compound, symmetry, system, theory, result
potassium chromite (KCrO2), C2/m, "tin dopant on a chromium site, on 1 of 8 sublattice sites", DFT (r2SCAN), unit-cell edge length a 5.371 Å; b lattice parameter 3.099 Å; unit-cell parameter c 6.236 Å; ⟨d⟩ from the doped site to its 6 NNs 2.203 Å; relative change in mean atomic volume 3.635 %
BaAg2SnS2Se2, C2, -, hybrid DFT (HSE06), unit-cell edge length a 10.89 Å; b lattice parameter 7.439 Å; unit-cell parameter c 7.000 Å; density 5.285 g/cc; average nearest-neighbor distance ⟨dNN⟩ 2.573 Å; lattice angle β of the conventional cell 129.7 degrees